Computed values

We ran r2SCAN + SOC + Boltzmann transport with a constant mean free path on Zn$_{7}$Ru$_{9}$Sb$_{8}$ (space group Fm$\bar{3}$m, #225) (r2SCAN structure) (remark: not checked against measurements) and found that its relative resistivity change in a transverse magnetic field (orbital effect, averaged over three axes, B times mean free path of 100 T nm) is 1.8 %, its relative resistivity change in a transverse magnetic field (orbital effect, averaged over three axes, B times mean free path of 1000 T nm) is 69 %, its orbital Δρ$_{∥}$/ρ$_{0}$ averaged over three axes at Bℓ = 100 T·nm is 1.3 % and its orbital Δρ$_{∥}$/ρ$_{0}$ averaged over three axes at Bℓ = 1000 T·nm is 33 %. When Rh$_{3}$Te$_{4}$ (space group C2/m, #12) (r2SCAN structure, axes b < c < a) is calculated with LAK + Boltzmann transport with a constant mean free path (remark: not checked against measurements), the relative resistivity change in a transverse magnetic field (orbital effect, averaged over three axes, B times mean free path of 100 T nm) is 1.5 %, the relative resistivity change in a transverse magnetic field (orbital effect, averaged over three axes, B times mean free path of 1000 T nm) is 41 %, the orbital Δρ$_{∥}$/ρ$_{0}$ averaged over three axes at Bℓ = 100 T·nm is 1.0 % and the orbital Δρ$_{∥}$/ρ$_{0}$ averaged over three axes at Bℓ = 1000 T·nm is 28 %. When Sn4As3 (space group R-3m) (r2SCAN structure) is calculated with r2SCAN + Boltzmann transport with a constant mean free path (remark: not checked against measurements; without dispersion, so weakly bound layers or chains may lie too far apart), the relative resistivity change in a transverse magnetic field (orbital effect, averaged over three axes, B times mean free path of 100 T nm) is 4.8 %, the relative resistivity change in a transverse magnetic field (orbital effect, averaged over three axes, B times mean free path of 1000 T nm) is 97 %, the orbital Δρ$_{∥}$/ρ$_{0}$ averaged over three axes at Bℓ = 100 T·nm is 2.5 % and the orbital Δρ$_{∥}$/ρ$_{0}$ averaged over three axes at Bℓ = 1000 T·nm is 48 %. We ran r2SCAN + Boltzmann transport with a constant mean free path on Ca2Rh5B4 (space group Fmmm) (r2SCAN structure, axes a < b < c) (remark: not checked against measurements) and found that its relative resistivity change in a transverse magnetic field (orbital effect, averaged over three axes, B times mean free path of 100 T nm) is 1.6 %, its relative resistivity change in a transverse magnetic field (orbital effect, averaged over three axes, B times mean free path of 1000 T nm) is 38 %, its orbital Δρ$_{∥}$/ρ$_{0}$ averaged over three axes at Bℓ = 100 T·nm is 0.83 % and its orbital Δρ$_{∥}$/ρ$_{0}$ averaged over three axes at Bℓ = 1000 T·nm is 18 %. We ran r2SCAN + Boltzmann transport with a constant mean free path on PtCaSi (space group P2$_{1}$/c, #14) (r2SCAN structure, axes b < a < c) (remark: not checked against measurements) and found that its relative resistivity change in a transverse magnetic field (orbital effect, averaged over three axes, B times mean free path of 100 T nm) is 1.3 %, its relative resistivity change in a transverse magnetic field (orbital effect, averaged over three axes, B times mean free path of 1000 T nm) is 60 %, its orbital Δρ$_{∥}$/ρ$_{0}$ averaged over three axes at Bℓ = 100 T·nm is 0.48 % and its orbital Δρ$_{∥}$/ρ$_{0}$ averaged over three axes at Bℓ = 1000 T·nm is 13 %. When RhTaSi (space group Pnma, #62) (r2SCAN structure, axes b < a < c) is calculated with r2SCAN + SOC + Boltzmann transport with a constant mean free path (remark: not checked against measurements), the relative resistivity change in a transverse magnetic field (orbital effect, averaged over three axes, B times mean free path of 100 T nm) is 2.7 %, the relative resistivity change in a transverse magnetic field (orbital effect, averaged over three axes, B times mean free path of 1000 T nm) is 100 %, the orbital Δρ$_{∥}$/ρ$_{0}$ averaged over three axes at Bℓ = 100 T·nm is 0.97 % and the orbital Δρ$_{∥}$/ρ$_{0}$ averaged over three axes at Bℓ = 1000 T·nm is 23 %. When L12 Pb$_{3}$La (space group Pm$\bar{3}$m, #221) (r2SCAN structure) is calculated with HSE06 + Boltzmann transport with a constant mean free path (remark: not checked against measurements), the relative resistivity change in a transverse magnetic field (orbital effect, averaged over three axes, B times mean free path of 100 T nm) is 2.8 %, the relative resistivity change in a transverse magnetic field (orbital effect, averaged over three axes, B times mean free path of 1000 T nm) is 53 %, the orbital Δρ$_{∥}$/ρ$_{0}$ averaged over three axes at Bℓ = 100 T·nm is 2.0 % and the orbital Δρ$_{∥}$/ρ$_{0}$ averaged over three axes at Bℓ = 1000 T·nm is 35 %. We ran LAK + Boltzmann transport with a constant mean free path on TlTi$_{2}$C (space group P6$_{3}$/mmc, #194) (r2SCAN structure) (remark: not checked against measurements) and found that its relative resistivity change in a transverse magnetic field (orbital effect, averaged over three axes, B times mean free path of 100 T nm) is 1.2 %, its relative resistivity change in a transverse magnetic field (orbital effect, averaged over three axes, B times mean free path of 1000 T nm) is 38 %, its orbital Δρ$_{∥}$/ρ$_{0}$ averaged over three axes at Bℓ = 100 T·nm is 0.18 % and its orbital Δρ$_{∥}$/ρ$_{0}$ averaged over three axes at Bℓ = 1000 T·nm is 3.9 %. When Ga$_{3}$Nb$_{2}$Hf$_{3}$ (space group P6$_{3}$/mcm, #193) (r2SCAN structure) is calculated with LAK + Boltzmann transport with a constant mean free path (remark: not checked against measurements), the relative resistivity change in a transverse magnetic field (orbital effect, averaged over three axes, B times mean free path of 100 T nm) is 3.1 %, the relative resistivity change in a transverse magnetic field (orbital effect, averaged over three axes, B times mean free path of 1000 T nm) is 62 %, the orbital Δρ$_{∥}$/ρ$_{0}$ averaged over three axes at Bℓ = 100 T·nm is 1.5 % and the orbital Δρ$_{∥}$/ρ$_{0}$ averaged over three axes at Bℓ = 1000 T·nm is 23 %. When LuCuSn (space group P63/mmc) (r2SCAN structure) is calculated with r2SCAN + Boltzmann transport with a constant mean free path (remark: not checked against measurements), the relative resistivity change in a transverse magnetic field (orbital effect, averaged over three axes, B times mean free path of 100 T nm) is 1.2 %, the relative resistivity change in a transverse magnetic field (orbital effect, averaged over three axes, B times mean free path of 1000 T nm) is 43 %, the orbital Δρ$_{∥}$/ρ$_{0}$ averaged over three axes at Bℓ = 100 T·nm is 0.32 % and the orbital Δρ$_{∥}$/ρ$_{0}$ averaged over three axes at Bℓ = 1000 T·nm is 6.9 %. We ran LAK + Boltzmann transport with a constant mean free path on TaReSi (space group Ima2) (r2SCAN structure, axes c < a < b) (remark: not checked against measurements) and found that its relative resistivity change in a transverse magnetic field (orbital effect, averaged over three axes, B times mean free path of 100 T nm) is 1.2 %, its relative resistivity change in a transverse magnetic field (orbital effect, averaged over three axes, B times mean free path of 1000 T nm) is 46 %, its orbital Δρ$_{∥}$/ρ$_{0}$ averaged over three axes at Bℓ = 100 T·nm is 0.26 % and its orbital Δρ$_{∥}$/ρ$_{0}$ averaged over three axes at Bℓ = 1000 T·nm is 5.8 %. We ran LAK + Boltzmann transport with a constant mean free path on Ni13Ga9 (space group C2/m) (r2SCAN structure, axes b < c < a) (remark: not checked against measurements) and found that its relative resistivity change in a transverse magnetic field (orbital effect, averaged over three axes, B times mean free path of 100 T nm) is 2.6 %, its relative resistivity change in a transverse magnetic field (orbital effect, averaged over three axes, B times mean free path of 1000 T nm) is 61 %, its orbital Δρ$_{∥}$/ρ$_{0}$ averaged over three axes at Bℓ = 100 T·nm is 1.2 % and its orbital Δρ$_{∥}$/ρ$_{0}$ averaged over three axes at Bℓ = 1000 T·nm is 22 %. When CsCl-type LaAg (space group Pm-3m) (r2SCAN structure) is calculated with r2SCAN + SOC + Boltzmann transport with a constant mean free path (remark: not checked against measurements; the lattice has imaginary phonons at 295 K in one or more functionals), the relative resistivity change in a transverse magnetic field (orbital effect, averaged over three axes, B times mean free path of 100 T nm) is 0.30 %, the relative resistivity change in a transverse magnetic field (orbital effect, averaged over three axes, B times mean free path of 1000 T nm) is 17 %, the orbital Δρ$_{∥}$/ρ$_{0}$ averaged over three axes at Bℓ = 100 T·nm is 0.073 % and the orbital Δρ$_{∥}$/ρ$_{0}$ averaged over three axes at Bℓ = 1000 T·nm is 2.8 %. We ran LAK + Boltzmann transport with a constant mean free path on ZrGa2-type TiAl$_{2}$ (r2SCAN structure, axes a < c < b) (remark: not checked against measurements) and found that its relative resistivity change in a transverse magnetic field (orbital effect, averaged over three axes, B times mean free path of 100 T nm) is 2.5 %, its relative resistivity change in a transverse magnetic field (orbital effect, averaged over three axes, B times mean free path of 1000 T nm) is 51 %, its orbital Δρ$_{∥}$/ρ$_{0}$ averaged over three axes at Bℓ = 100 T·nm is 1.1 % and its orbital Δρ$_{∥}$/ρ$_{0}$ averaged over three axes at Bℓ = 1000 T·nm is 17 %. We ran LAK + Boltzmann transport with a constant mean free path on La$_{4}$As$_{3}$ (space group I$\bar{4}$3d, #220) (r2SCAN structure) (remark: not checked against measurements; without dispersion, so weakly bound layers or chains may lie too far apart) and found that its relative resistivity change in a transverse magnetic field (orbital effect, averaged over three axes, B times mean free path of 100 T nm) is 2.5 %, its relative resistivity change in a transverse magnetic field (orbital effect, averaged over three axes, B times mean free path of 1000 T nm) is 68 %, its orbital Δρ$_{∥}$/ρ$_{0}$ averaged over three axes at Bℓ = 100 T·nm is 1.5 % and its orbital Δρ$_{∥}$/ρ$_{0}$ averaged over three axes at Bℓ = 1000 T·nm is 15 %. We ran r2SCAN + Boltzmann transport with a constant mean free path on β-NiZrH (space group Cmcm, #63) (r2SCAN structure, axes a < c < b) (remark: not checked against measurements) and found that its relative resistivity change in a transverse magnetic field (orbital effect, averaged over three axes, B times mean free path of 100 T nm) is 1.3 %, its relative resistivity change in a transverse magnetic field (orbital effect, averaged over three axes, B times mean free path of 1000 T nm) is 31 %, its orbital Δρ$_{∥}$/ρ$_{0}$ averaged over three axes at Bℓ = 100 T·nm is 0.82 % and its orbital Δρ$_{∥}$/ρ$_{0}$ averaged over three axes at Bℓ = 1000 T·nm is 16 %. We ran PBEsol + Boltzmann transport with a constant mean free path on Al$_{2}$Ag$_{3}$La (space group P6/mmm, #191) (r2SCAN structure) (remark: not checked against measurements) and found that its relative resistivity change in a transverse magnetic field (orbital effect, averaged over three axes, B times mean free path of 100 T nm) is 1.9 %, its relative resistivity change in a transverse magnetic field (orbital effect, averaged over three axes, B times mean free path of 1000 T nm) is 50 %, its orbital Δρ$_{∥}$/ρ$_{0}$ averaged over three axes at Bℓ = 100 T·nm is 0.90 % and its orbital Δρ$_{∥}$/ρ$_{0}$ averaged over three axes at Bℓ = 1000 T·nm is 18 %. We ran r2SCAN + Boltzmann transport with a constant mean free path on AgPt$_{5}$Si (space group P4/mmm, #123) (r2SCAN structure) (remark: not checked against measurements) and found that its relative resistivity change in a transverse magnetic field (orbital effect, averaged over three axes, B times mean free path of 100 T nm) is 3.0 %, its relative resistivity change in a transverse magnetic field (orbital effect, averaged over three axes, B times mean free path of 1000 T nm) is 57 %, its orbital Δρ$_{∥}$/ρ$_{0}$ averaged over three axes at Bℓ = 100 T·nm is 1.3 % and its orbital Δρ$_{∥}$/ρ$_{0}$ averaged over three axes at Bℓ = 1000 T·nm is 21 %. When LaTe2 (space group Pma2) (r2SCAN structure, axes b < a < c) is calculated with PBEsol + Boltzmann transport with a constant mean free path (remark: not checked against measurements; without dispersion, so weakly bound layers or chains may lie too far apart), the relative resistivity change in a transverse magnetic field (orbital effect, averaged over three axes, B times mean free path of 100 T nm) is 4.8 %, the relative resistivity change in a transverse magnetic field (orbital effect, averaged over three axes, B times mean free path of 1000 T nm) is 110 %, the orbital Δρ$_{∥}$/ρ$_{0}$ averaged over three axes at Bℓ = 100 T·nm is 0.24 % and the orbital Δρ$_{∥}$/ρ$_{0}$ averaged over three axes at Bℓ = 1000 T·nm is 2.2 %. We ran LAK + Boltzmann transport with a constant mean free path on sodium thallide (space group Fd$\bar{3}$m, #227) (r2SCAN structure) (remark: not checked against measurements; the lattice has imaginary phonons at 295 K in one or more functionals) and found that its relative resistivity change in a transverse magnetic field (orbital effect, averaged over three axes, B times mean free path of 100 T nm) is 3.2 %, its relative resistivity change in a transverse magnetic field (orbital effect, averaged over three axes, B times mean free path of 1000 T nm) is 89 %, its orbital Δρ$_{∥}$/ρ$_{0}$ averaged over three axes at Bℓ = 100 T·nm is 2.2 % and its orbital Δρ$_{∥}$/ρ$_{0}$ averaged over three axes at Bℓ = 1000 T·nm is 40 %. We ran LAK + Boltzmann transport with a constant mean free path on NaHg (space group Cmcm) (r2SCAN structure, axes c < a < b) (remark: not checked against measurements) and found that its relative resistivity change in a transverse magnetic field (orbital effect, averaged over three axes, B times mean free path of 100 T nm) is 3.4 %, its relative resistivity change in a transverse magnetic field (orbital effect, averaged over three axes, B times mean free path of 1000 T nm) is 69 %, its orbital Δρ$_{∥}$/ρ$_{0}$ averaged over three axes at Bℓ = 100 T·nm is 1.5 % and its orbital Δρ$_{∥}$/ρ$_{0}$ averaged over three axes at Bℓ = 1000 T·nm is 23 %. When D022 tantalum trialuminide (r2SCAN structure) is calculated with LAK + Boltzmann transport with a constant mean free path (remark: not checked against measurements), the relative resistivity change in a transverse magnetic field (orbital effect, averaged over three axes, B times mean free path of 100 T nm) is 2.9 %, the relative resistivity change in a transverse magnetic field (orbital effect, averaged over three axes, B times mean free path of 1000 T nm) is 99 %, the orbital Δρ$_{∥}$/ρ$_{0}$ averaged over three axes at Bℓ = 100 T·nm is 0.80 % and the orbital Δρ$_{∥}$/ρ$_{0}$ averaged over three axes at Bℓ = 1000 T·nm is 9.6 %. We ran HSE06 + Boltzmann transport with a constant mean free path on elemental rubidium (space group Im$\bar{3}$m, #229) (r2SCAN structure) (remark: not checked against measurements) and found that its relative resistivity change in a transverse magnetic field (orbital effect, averaged over three axes, B times mean free path of 100 T nm) is 0.00 %, its relative resistivity change in a transverse magnetic field (orbital effect, averaged over three axes, B times mean free path of 1000 T nm) is 0.022 %, its orbital Δρ$_{∥}$/ρ$_{0}$ averaged over three axes at Bℓ = 100 T·nm is 0.00 % and its orbital Δρ$_{∥}$/ρ$_{0}$ averaged over three axes at Bℓ = 1000 T·nm is 0.014 %. When lithium monoboride (space group P6$_{3}$/mmc, #194) (r2SCAN structure) is calculated with HSE06 + Boltzmann transport with a constant mean free path (remark: not checked against measurements; the lattice has imaginary phonons at 295 K in one or more functionals), the relative resistivity change in a transverse magnetic field (orbital effect, averaged over three axes, B times mean free path of 100 T nm) is 1.6 %, the relative resistivity change in a transverse magnetic field (orbital effect, averaged over three axes, B times mean free path of 1000 T nm) is 42 %, the orbital Δρ$_{∥}$/ρ$_{0}$ averaged over three axes at Bℓ = 100 T·nm is 0.90 % and the orbital Δρ$_{∥}$/ρ$_{0}$ averaged over three axes at Bℓ = 1000 T·nm is 14 %.